First-principles data

a (111) superlattice of rock-salt SrO and BaO, 3 and 1 cation planes in turn, stress-free; PBEsol (remark: not checked against measurements); energy relative to 0.75 rock-salt SrO + 0.25 rock-salt BaO 29.8 meV per formula unit